TiSn2O6 [P-31m], on the lattice of ZrSn2O6 by r2SCAN => mean distance to the nearest neighbour 2.072 Å, mean distance from the Ti site to its 6 nearest neighbours 2.060 Å